Q: What does LAK ΔSCF on r2SCAN geometries give for an O atom (neighbours Ga at 1.82 Å (which has 4 O), Ga at 1.84 Å (4 O), Zn at 2.01 Å (4 O); 2.84 Å from the defect) at an O vacancy holding one H (charge +1; as H on metal; the missing O was bonded to 2 Ga and 1 Zn; nearest metals Ga at 1.8 Å, Zn at 2.0 Å, Ga at 2.8 Å, Ga at 3.5 Å and Ga at 3.6 Å) in gallium zinc oxide (amorphous, 1 Ga per 1 Zn) (remark: not checked against measurements; a learned potential made the glass; without the cell's charged background, about 0.2 eV higher per unit of positive charge)?
A: The core-level O 1s binding-energy shift (relative to its element's mean in the defect-free film) is 0.30 eV.

Q: What does r2SCAN ΔSCF give for an O atom (neighbours Ga at 1.88 Å (which has 5 O), In at 2.06 Å (6 O), In at 2.17 Å (6 O); 3.12 Å from the defect) at an O vacancy (charge 0; the missing O was bonded to 3 Ga; nearest metals Ga at 1.5 Å, Ga at 1.5 Å, Ga at 2.4 Å, Ga at 3.0 Å and Ga at 3.0 Å) in indium gallium oxide (amorphous, 1 In per 2 Ga) (remark: not checked against measurements; a learned potential made the glass)?
A: The core-level O 1s binding-energy shift (relative to its element's mean in the defect-free film) is -0.93 eV.

Q: What does HSE06 ΔSCF on r2SCAN geometries give for an O atom (neighbours Ga at 1.95 Å (which has 3 O), Ga at 2.00 Å (5 O), In at 2.10 Å (3 O), In at 2.58 Å (5 O); 2.59 Å from the defect) at an O vacancy holding one H (charge -1; as H on metal; the missing O was bonded to 1 In and 2 Ga; nearest metals In at 1.8 Å, Ga at 2.0 Å, Ga at 2.2 Å, Ga at 3.3 Å and Ga at 3.5 Å) in indium gallium oxide (amorphous, 1 In per 5 Ga) (remark: not checked against measurements; a learned potential made the glass; metals trap two of the electrons, and in HSE06 such forms are almost never as stable as charge +1; without the cell's charged background, about 0.2 eV higher per unit of positive charge)?
A: The core-level O 1s binding-energy shift (relative to its element's mean in the defect-free film) is -0.21 eV.

Task: estimate the LAK ΔSCF on r2SCAN geometries result for an O atom (of a hydroxyl; neighbours Zn at 2.11 Å (which has 5 O), Zn at 2.13 Å (4 O), In at 2.32 Å (5 O); H at 0.989 Å; 0.99 Å from the defect) at interstitial H (charge +1; as a hydroxyl; nearest metals Zn at 2.4 Å, Zn at 2.5 Å, Zn at 2.6 Å, In at 2.7 Å and Zn at 3.0 Å) in indium zinc oxide (amorphous, 1 In per 2 Zn) (remark: a learned potential made the glass; without the cell's charged background, about 0.2 eV higher per unit of positive charge).
Answer: core-level O 1s binding-energy shift (relative to its element's mean in the defect-free film) 1.56 eV

Task: estimate the PBEsol ΔSCF on r2SCAN+rVV10 geometries result for an O atom (bonded to N) of intact adsorbed N2O on bare (101) surface of anatase TiO2 (adsorbed at a surface density of 0.86 × 10¹⁴ per cm²) (remark: not checked against measurements; less sure, as electrons probably drifted into a level that the hole pulls down).
Answer: core-level O 1s binding-energy shift (relative to O bonded to N in gaseous N2O) -1.14 eV

Task: estimate the r2SCAN ΔSCF result for an O atom (neighbours Ga at 1.90 Å (which has 5 O), Zn at 1.95 Å (4 O), In at 2.13 Å (5 O), Zn at 2.48 Å (4 O); 2.6 Å from the defect) at an O vacancy holding two H (charge 0; as two H on metals; the missing O was bonded to 3 In and 1 Zn; nearest metals Zn at 2.3 Å, In at 2.3 Å, In at 2.4 Å, In at 2.5 Å and In at 3.0 Å) in a-InGaZnO (In:Ga:Zn = 1:3:6) (remark: not checked against measurements; a learned potential made the glass).
Answer: core-level O 1s binding-energy shift (relative to its element's mean in the defect-free film) -0.36 eV

Q: What does HSE06 ΔSCF on r2SCAN geometries give for an O-site vacancy paired with F substituting for O (V_O–F_O) in α-quartz germania (charge -1, atom: O with 2 Ge at 1.73 to 1.82 Å, 2.8 Å from the defect) (remark: such values missed their lab check)?
A: The core-level O 1s binding-energy shift (relative to the perfect crystal) is -1.32 eV.

Q: What does PBEsol ΔSCF on HSE06 geometries give for an O atom (bonded to 1 H at 1.01 Å, 1 Ga at 1.89 Å and 1 In at 2.19 Å; bonded to the added H; 4.7 Å into the amorphous InGaZnO4 from the interface) at Al on Ga's site with added H (charge +1; 6.3 Å into the amorphous InGaZnO4 from the interface) in a stack of amorphous InGaZnO4 capped with amorphous SiO2 (model no. 2) (remark: atoms' shifts narrowly missed their lab check; one small model of the interface; includes a wider rearrangement of the stack)?
A: The core-level O 1s binding-energy shift (relative to the mean line inside the amorphous InGaZnO4 without the defect) is 1.20 eV, the initial-state part of the O 1s shift (relative to the mean line inside the amorphous InGaZnO4 without the defect) is 0.68 eV and the final-state (screening) part of the O 1s shift (relative to the mean line inside the amorphous InGaZnO4 without the defect) is 0.52 eV.